According to r²SCAN, Zr2V2Ge3 (space group C2/m) has a mean distance from the Ge site to its first shell of neighbours of 2.606 Å.
At the GGA-PBEsol level, MgGe2Sn2O5 (space group Cm) shows a mean distance from the Ge site to its first shell of neighbours of 2.163 Å.